Simulation summary

Compound	Symmetry	Case	Theory	Result	experimental value
orthorhombic Li4Pd3Ga	Immm	-	DFT (r2SCAN)	D_calc 6.25 g/cc; formation energy ΔEcp relative to the most competing phases 36 meV per atom; atomisation energy per atom 3.15 eV per atom; density of states at the Fermi level 0.27 per eV per atom	-
m = 4 monophosphate tungsten bronze W2O4(PO4)	-	-	r²SCAN+rVV10	D_calc 5.82 g/cc; formation energy ΔEcp relative to the most competing phases -3 meV per atom; atomisation energy per atom 6.28 eV per atom; density of states at the Fermi level 0.22 per eV per atom	-
rhombohedral GdY2Ni9	R-3m	-	DFT (r2SCAN)	D_calc 8.44 g/cc; formation energy ΔEcp relative to the most competing phases 1 meV per atom; atomisation energy per atom 4.85 eV per atom; density of states at the Fermi level 0.73 per eV per atom	-
triclinic NaCa3Al5SiO13	P1	-	DFT (r2SCAN)	D_calc 2.55 g/cc; formation energy ΔEcp relative to the most competing phases 66 meV per atom; atomisation energy per atom 6.07 eV per atom	-
Ti5VC3	C2/m	-	DFT (r2SCAN)	D_calc 4.71 g/cc; formation energy ΔEcp relative to the most competing phases 80 meV per atom; atomisation energy per atom 6.33 eV per atom; density of states at the Fermi level 0.75 per eV per atom	-
orthorhombic YIr2P	Pnma	-	DFT (r2SCAN)	D_calc 12.81 g/cc; formation energy ΔEcp relative to the most competing phases 177 meV per atom; atomisation energy per atom 6.36 eV per atom; density of states at the Fermi level 0.71 per eV per atom	-
CaCdO2	R-3m	-	r²SCAN+rVV10	D_calc 5.81 g/cc; formation energy ΔEcp relative to the most competing phases 0 meV per atom; atomisation energy per atom 4.62 eV per atom	-
YCu9Ga2	I41/amd	-	DFT (r2SCAN)	D_calc 8.15 g/cc; formation energy ΔEcp relative to the most competing phases 35 meV per atom; atomisation energy per atom 3.91 eV per atom; density of states at the Fermi level 0.45 per eV per atom	-
rock salt CaO	Fm-3m	NM calculation	DFT (r2SCAN)	D_calc 3.39 g/cc; atomisation energy per atom 5.68 eV per atom	CaO (Fm-3m): cohesive energy = 1062.1 kJ/mol (atomization enthalpy from thermochemical formation enthalpies); CaO (lime, cubic, Fm-3m): density = 3.32 g/cm³
orthorhombic ordered Ge0.125Si0.875O2	Immm	-	DFT (r2SCAN)	D_calc 4.55 g/cc; formation energy ΔEcp relative to the most competing phases 141 meV per atom; atomisation energy per atom 6.12 eV per atom	-
RhPtBeZn	F-43m	-	DFT (r2SCAN)	D_calc 12.47 g/cc; formation energy ΔEcp relative to the most competing phases 93 meV per atom; atomisation energy per atom 4.70 eV per atom; density of states at the Fermi level 0.25 per eV per atom	-
Heusler Cu2MnIn	-	-	DFT (r2SCAN)	D_calc 8.39 g/cc; formation energy ΔEcp relative to the most competing phases 25 meV per atom; atomisation energy per atom 3.41 eV per atom; density of states at the Fermi level 0.34 per eV per atom	density = 8.24 g/cm³ (Heusler)
orthorhombic Ba4Nb14O23	Cmmm	-	DFT (r2SCAN)	D_calc 6.83 g/cc; formation energy ΔEcp relative to the most competing phases -2 meV per atom; atomisation energy per atom 6.74 eV per atom; density of states at the Fermi level 0.24 per eV per atom	-
Ag4Cd	I4/m	-	r²SCAN+rVV10	D_calc 10.36 g/cc; formation energy ΔEcp relative to the most competing phases 1 meV per atom; atomisation energy per atom 2.85 eV per atom; density of states at the Fermi level 0.26 per eV per atom	-
Mg4Te3S	Pmm2	-	DFT (r2SCAN)	D_calc 3.47 g/cc; formation energy ΔEcp relative to the most competing phases 39 meV per atom; atomisation energy per atom 3.25 eV per atom	-
orthorhombic Y2MgCu4Ge4	Immm	-	DFT (r2SCAN)	D_calc 6.61 g/cc; formation energy ΔEcp relative to the most competing phases 50 meV per atom; atomisation energy per atom 4.22 eV per atom; density of states at the Fermi level 0.23 per eV per atom	-
PbSn(BO3)2	R-3	-	DFT (r2SCAN)	D_calc 6.07 g/cc; formation energy ΔEcp relative to the most competing phases -7 meV per atom; atomisation energy per atom 5.66 eV per atom	-
Ni5IrIn3PbSn2	Pmm2	-	DFT (r2SCAN)	D_calc 9.90 g/cc; atomisation energy per atom 4.04 eV per atom; density of states at the Fermi level 0.53 per eV per atom	-
hexagonal ordered TaGa0.5Al0.5	P63/mmc	NM calculation	DFT (r2SCAN)	D_calc 10.64 g/cc; atomisation energy per atom 5.22 eV per atom; density of states at the Fermi level 0.464 per eV per atom	-
hexagonal LiBC	P63/mmc	-	DFT (r2SCAN)	D_calc 2.17 g/cc; formation energy ΔEcp relative to the most competing phases -87 meV per atom; atomisation energy per atom 5.58 eV per atom	-
In3Se2S2	C2/m	-	r²SCAN+rVV10	D_calc 5.71 g/cc; formation energy ΔEcp relative to the most competing phases 33 meV per atom; atomisation energy per atom 3.45 eV per atom; density of states at the Fermi level 0.17 per eV per atom	-
orthorhombic Ba2LaCu2CoO7	Ima2	-	DFT (r2SCAN)	D_calc 6.29 g/cc; formation energy ΔEcp relative to the most competing phases 3 meV per atom; atomisation energy per atom 5.25 eV per atom; density of states at the Fermi level 0.25 per eV per atom	-
tetragonal MgNb2O6	P42/mnm	NM calculation	r²SCAN+rVV10	D_calc 4.99 g/cc; atomisation energy per atom 6.61 eV per atom	MgNb2O6 (columbite, Pbcn): density = 5.04 g/cm³
cubic MgCu4Sb	F-43m	-	DFT (r2SCAN)	D_calc 7.58 g/cc; atomisation energy per atom 3.35 eV per atom; density of states at the Fermi level 0.328 per eV per atom	-
orthorhombic Sr3GeS4	Pmn21	-	r²SCAN+rVV10	D_calc 3.65 g/cc; formation energy ΔEcp relative to the most competing phases 56 meV per atom; atomisation energy per atom 4.69 eV per atom	-
LaGe	Pnma	-	DFT (r2SCAN)	D_calc 6.52 g/cc; formation energy ΔEcp relative to the most competing phases 16 meV per atom; atomisation energy per atom 4.83 eV per atom; density of states at the Fermi level 0.74 per eV per atom	-
trigonal ordered HgTe0.8S0.2	P3m1	-	r²SCAN+rVV10	D_calc 7.81 g/cc; formation energy ΔEcp relative to the most competing phases 41 meV per atom; atomisation energy per atom 1.82 eV per atom; density of states at the Fermi level 0.03 per eV per atom	-
monoclinic MnGeO3	-	-	r²SCAN+U+rVV10	D_calc 4.95 g/cc	MnGeO3 (orthopyroxene (enstatite type), Pbca): density = 4.777 g/cm³ (X-ray lattice constants)
tetragonal Ga2SiTe	I-42d	-	r²SCAN+rVV10	D_calc 4.81 g/cc; formation energy ΔEcp relative to the most competing phases 28 meV per atom; atomisation energy per atom 3.53 eV per atom	-
ε-FeSi	P213	-	r²SCAN+rVV10	D_calc 6.40 g/cc; formation energy ΔEcp relative to the most competing phases -25 meV per atom; atomisation energy per atom 5.17 eV per atom; density of states at the Fermi level 0.33 per eV per atom	density = 6.171 g/cm³ (FeSi type, X-ray)
orthorhombic CuAlSeS	I212121	-	DFT (r2SCAN)	D_calc 4.20 g/cc; formation energy ΔEcp relative to the most competing phases 9 meV per atom; atomisation energy per atom 4.10 eV per atom	-
hexagonal Zr6NiAl2	P-62m	-	DFT (r2SCAN)	D_calc 6.00 g/cc; formation energy ΔEcp relative to the most competing phases 6 meV per atom; atomisation energy per atom 5.47 eV per atom; density of states at the Fermi level 1.10 per eV per atom	-